Task: estimate the PET-OMAD-S (machine-learned potential) result for RbTlSn2Cl6 (R3).
Answer: bulk modulus K 12 GPa

Q: What does PET-OMat-S (machine-learned potential) give for trigonal Cd₂HgZn₃Te₆ (P3m1, #156)?
A: The bulk modulus K is 37 GPa.

Task: estimate the PET-MAD-S 1.6 (machine-learned potential) result for rhombohedral Mg₃TiRh₄ (R3̄m, #166).
Answer: bulk modulus K 139 GPa

Task: estimate the MACE-MPA-0 (machine-learned potential) result for tetragonal Sc₄HfZrIn₂ (I4/mmm, #139).
Answer: bulk modulus K 75 GPa

Q: What does PET-OMat-S (machine-learned potential) give for rhombohedral Nb₃WNi₂Al₆ (R3m, #160)?
A: The bulk modulus K is 158 GPa.

Q: What does GGA-PBEsol give for trigonal BaTiWO₆ (P312, #149)?
A: The bulk modulus K is 96 GPa.

Q: What does GGA-PBEsol give for tetragonal Ta₂Ni₄Al₃Ga₃ (I4/mmm, #139)?
A: The bulk modulus K is 175 GPa.

Task: estimate the GGA-PBEsol result for B19 VPt (Pmma).
Answer: bulk modulus K 268 GPa